Calculated properties

| Formula | Symmetry | Functional | Result |
|---|---|---|---|
| InAl3N2As2 | Cm, monoclinic | HSEsol | volume 16.3 Å³/atom |
| MgTiCu4In2 | P4/mmm, tetragonal | r²SCAN | density 7.562 g/cm³; mean distance to the nearest neighbour 2.687 Å; lattice constant a 4.418 Å; lattice constant c 6.256 Å; mean distance from the Mg site to its 8 nearest neighbours 2.747 Å |